First-principles data

r²SCAN gives a P_O center (3-fold site) in a sheet of palladium(II) selenite (PdSeO3) (substituted fraction x = 1/18) an a-axis length of 6.481 Å, a lattice parameter b of 7.221 Å, an out-of-plane distance between the outermost atoms of 5.682 Å, a ⟨dNN⟩ (dopant site, 3-fold coordination) of 1.972 Å and an areal strain based on area per atom of -0.544 %.
HSE06 predicts that a neutral Sc_Y center (site 3 of 4) in YScN2 (Pmm2, #25) (vs. pure elements, 32 atoms/cell) (remark: doubtful: it includes the strain energy of another functional's geometry) has a ΔEf of -0.34 eV.
HSE06 gives the (10-10) surface of Cd3S2Te (P63mc, #186) (thickness t = 3.7 Å) an ionisation energy of 5.59 eV.
PBEsol gives the (11-20) surface of In3Te (R-3m, #166) (thickness t = 6.2 Å) a surface energy σ of 0.36 J/m^2.
r²SCAN gives NpAu2Si2 (I4/mmm, #139) a N(E) within ~0.4 eV of EF of 0.663 states/eV per atom, a spin polarization ratio near the Fermi energy of 62.06 % and a largest atomic spin magnetic moment of 3.794 μ_B.
MACE-MPA-0 (machine-learned potential) gives Rh2MnSe6 (P-1) a cell volume per atom of 19.8 Å³ per atom.
PBEsol gives a neutral Vac_Y center in YPt2Zn (P4/mmm, #123) (vs. pure elements, 32 atoms/cell) a ΔEf of 4.02 eV.
PBEsol gives Hf5TiRh4 (P4/mmm, #123) a lowest ω_opt(Γ) (< 0 if imaginary) of 41.43 cm-1.